1. InCuSSe (Cc, no. 9): GGA-PBE G_VRH 23.03 GPa, Young's modulus E in the Hill approximation 61.14 GPa